DFT results

| Formula | Symmetry | Method | Result |
|---|---|---|---|
| Zr3AlO | Cmcm | r2SCAN meta-GGA | absorption of a small sphere in water (400 to 700 nm) 15 μm²/μm³; absorption of a small sphere in water (700 to 1350 nm) 6.8 μm²/μm³ |
| Ba2ZrS4 | I4/mmm | r²SCAN+rVV10 | mean electron effective mass 0.29 m_e |
| C6H9BrN4O | P-1 | r²SCAN+rVV10 | quadrupole coupling size (Br) 48.6 MHz; highest NQR line (Br) 26.6 MHz |
| MnFe3Al2 | Cmmm | r2SCAN meta-GGA | mean Bader basin volume (Mn) 13.4 Å³; mean Bader basin volume (Fe) 14.8 Å³; mean Bader basin volume (Al) 9.2 Å³ |
| Cu3O2(BO3) | P21/c | r2SCAN meta-GGA | electrons per atom (filled shells, Cu 3d) 9.2; band centre from the valence band top (filled shells, Cu 3d) -2.67 eV; electrons per atom (filled shells, B 2p) 1.0; band centre from the valence band top (filled shells, B 2p) -6.09 eV; electrons per atom (filled shells, O 2p) 5.0; band centre from the valence band top (filled shells, O 2p) -4.35 eV |
| YAu4Zn2Al | R-3m | r2SCAN meta-GGA | resistivity times mean free path along worst axis 16.1 ×10⁻¹⁶ Ω m² |
| SrAlAs | Pnma | r²SCAN+rVV10 | mean Bader charge (Sr) 1.40 e; mean Bader charge (Al) 0.63 e; mean Bader charge (As) -2.03 e |
| AgInTiTe3 | P21/m | r²SCAN+rVV10 | interband ε2 (0.5 eV) 15; interband ε2 (0.75 eV) 11; interband ε2 (1 eV) 12; interband ε2 (1.25 eV) 13; interband ε2 (1.5 eV) 15; interband ε2 (2 eV) 19 |
| SrPt2SnSb | P21/m | r2SCAN meta-GGA | colour CIELAB (L*) 79; colour CIELAB (a*) -2; colour CIELAB (b*) 18; colour CIELAB (C*) 18 |
| La2MoO5 | P4/m | r²SCAN+U | mean electron effective mass 32.00 m_e |
| YBiOSe2 | P4/nmm | r²SCAN+rVV10 | mean Bader basin volume (Y) 14.1 Å³; mean Bader basin volume (Bi) 23.8 Å³; mean Bader basin volume (O) 12.9 Å³; mean Bader basin volume (Se) 32.9 Å³ |
| Ho2SbO2 | I4/mmm | r2SCAN meta-GGA | interband ε2 (3 eV) 0.83; interband ε2 (5 eV) 10 |
| V3O3(PO4) | R3m | r²SCAN+U | mean electron effective mass 4.30 m_e |
| Mg2Pd6B | P4/mmm | r2SCAN meta-GGA | interband ε2 (0.5 eV) 40; interband ε2 (0.75 eV) 35; interband ε2 (1 eV) 39; interband ε2 (1.25 eV) 42; interband ε2 (1.5 eV) 35; interband ε2 (2 eV) 21 |
| TiIr3Ga2 | P4/mmm | r2SCAN meta-GGA | permittivity at 633 nm (ε1) 7.7; permittivity at 633 nm (ε2) 16 |
| YbTi2Al20 | Fd-3m | r2SCAN meta-GGA | mean Bader charge (Yb) 1.26 e; mean Bader charge (Ti) 0.71 e; mean Bader charge (Al) -0.13 e |